Compound, Symmetry, Method, Remark, Mixing energy relative to RaBi2O6 and RaSb2O6 in the P-31m structure [meV atom⁻¹]
Ra2BiSb3O12, C2, HSE, doubtful: it includes the strain energy of another functional's geometry, 2.585